Computed values

Calculations on the (130) surface of Sc3ON2 (Immm) with r2SCAN yield a surface energy per unit area of 1.41 J m-2.

With r2SCAN, we obtain for Th6Pt4Sn3 (No. 140) a D_calc of 12.38 g/cc, an energy relative to competing phases of 53 meV atom⁻¹, a cohesive energy per atom of 6.28 eV atom⁻¹ and a density of states at the Fermi level of 0.72 per eV per atom.

With SCAN, we obtain for Al3VO6 (No. 146) (remark: the magnetic order is undecided) a largest atom-resolved magnetic moment of 1.51 μ_B, a volume magnetization μ_0M of 0.26 T and an energy advantage of parallel spin alignment over the best alternative arrangement of -3 meV per magnetic atom.

With r2SCAN, we obtain for the (301) surface of ZnAl2As2Te (C2221) a surface energy per unit area of 0.65 J m-2.

With HSE06, we obtain for Cd16Ga15SbO16N16 (No. 1) a D_calc of 6.55 g/cc and an energy relative to competing phases of 152 meV atom⁻¹.

With r2SCAN, we obtain for AlPO4 (aluminum phosphate) (No. 2) a calculated E_g^dir of 6.46 eV.

Calculations on Cu3PSe3S (No. 31) with HSE06 yield a calculated band gap E_g of 1.39 eV.

With r2SCAN, we obtain for the SrLaAlTiO6(211) surface (No. 216) a surface energy per unit area of 1.52 J m-2.

Calculations on La4CoNi16Ru3 (P-6) with r2SCAN yield an average volume per atom of 14.7 Å3/atom.

Calculations on Mg32TeSe25S6 (No. 187) with PBEsol yield an average volume per atom of 19.9 Å3/atom.

With r2SCAN, we obtain for RbGaPo2 (No. 15) a formation energy of -0.65 eV atom⁻¹.

Calculations on DyPaO4 (No. 131) with HSE06 (remark: 4f levels left out) yield a calculated band gap E_g of 4.27 eV.